Calculated properties

NbS4 (C2/m), without spin polarization
functional: HSEsol
heat of formation: -0.78 eV/atom

KFe4Bi12 (Im-3)
functional: r2SCAN
largest atomic magnetic moment: 2.80 μB
magnetisation μ_0M: 0.24 T
magnitude of the spin polarization at the Fermi level: 26 %
FM stabilisation energy against the most favourable competing order: 9 meV per magnetic atom

Li5MnN4 (P-4m2)
functional: r2SCAN
density: 2.47 g/cm^3
E_compound − E_competing phases: 54 meV per atom
atomization energy per atom: 3.58 eV/atom

LiNiMn3F12 (Fdd2)
functional: r²SCAN+U
density: 3.76 g/cm^3

Ta6Ni8Be15 (Fm-3m), copper at an interstitial site (Cu(i))
functional: r2SCAN
E_b of one added Cu atom: -3.29 eV
relaxation volume of one Cu interstitial: 19.6 Å³
change in the cell's net magnetic moment due to a single copper interstitial: 0.00 μB

LiCr15O16 (Pmmm)
functional: r²SCAN+U
density: 4.65 g/cm^3
E_compound − E_competing phases: 142 meV per atom

LuHfNbO6 (Pc)
functional: HSE06
cell volume per atom: 11.9 Å^3/atom

La6OsBi2 (P-62m)
functional: r²SCAN+rVV10
heat of formation: -0.65 eV/atom